First-principles data

* clean RuAl(110), Ru atom (bonded to 4 C, and to 2 Ru and 2 Al of the surface) of intact adsorbed (benzene)(1,3-cyclohexadiene)ruthenium, at a coverage of 1.00/nm²: r2SCAN ΔSCF on r2SCAN+rVV10 geometries (remark: its lab check passed, but had no case like this; partly dissociated, with a bond stretched by over 18%; its calibration, in a metal, may not carry over; at best metastable, as a reacted form is lower; less sure for a transition metal in a compound) EB(Ru 3d5/2) (EF = 0, calibrated to one experimental line) 279.45 eV
* 0.25 ML O(hcp)/Ru(0001)-(2×2), surface Ru atom (bonded to 9 Ru, and to N of the adsorbate; 1.1 Å below the adsorbate-free surface's top heavy atom) beside reacted SiH2(NHtBu)2 (split into C8H20N2Si (on O and Ru) and 2 × H (on Ru)), at a coverage of 0.57/nm²: RPBE ΔSCF on r2SCAN+rVV10 geometries (remark: its lab check passed, but had no case like this; other products may be lower) EB(Ru 3d5/2) (EF = 0, calibrated to one experimental line) 279.90 eV, Ru 3d5/2 relative binding energy (substrate line set to zero) -0.09 eV